The initial uptake of MoO2Cl2 after the inhibitor 1,2,4-triazole (100 Pa; a full layer wherever it stays) on bare Mo(110) against amorphous Si$_{3}$N$_{4}$ having 4.3 NH$_{2}$ and 4.3 NH sites per nm² (at 10 Pa precursor) was studied in transition-state theory on rev-vdW-DF2//r2SCAN+rVV10 (no better than guessing on published processes) (remark: this method missed its lab check on sticking probabilities; first steps on ideal surfaces, not a film's selectivity; one patch of a glass that a learned potential made; the limits are for a further step that takes 1 s or no time; the slab has a lower form; this approach missed its lab check on selectivity; uptake on Mo(110) may be too high), where its lower estimate of log10 of the relative uptake rate, Mo(110) vs. Si$_{3}$N$_{4}$, at T = 550 °C equals 5.6 and its upper limit of log10 of the uptake rate on Mo(110) over that on Si$_{3}$N$_{4}$ at 550 °C equals 8.2. CoCp(CO)2 adsorbed on hydroxylated monoclinic ZrO2(-111), with 4.5 bridging OH per nm² (molecular adsorption, coverage 0.75 nm⁻²) was studied in r2SCAN+rVV10, where its distortion energy of the surface on adsorption equals 0.10 eV, its deformation energy of the adsorbate equals 0.02 eV, its interaction energy between the deformed adsorbate and the deformed surface equals -1.07 eV and its dispersion component of the adsorption energy from the nonlocal correlation functional equals -0.51 eV. Within HSE06-D3(BJ)//r2SCAN+rVV10 with a CCSD(T) cluster correction, the reaction SiH2CH3* + H* → SiH2* + CH4(g) (elimination from an adsorbed fragment; the group's CH3 leaves with the other site's H) at two bonded surface atoms (Si-SiH2CH3 and Si-H) on otherwise H-covered Si(110) (1.25 nm² cell) (remark: not checked against measurements) is found to have an activation energy of 3.11 eV. the gas-phase dissociation GeH2Et⁺ → GeH2⁺ (as loosely held pieces) + C2H5 was studied in ωB97M-V//ωB97X-D3(BJ) (remark: not checked against measurements), where its E$_{diss}$ at 0 K equals 3.55 eV.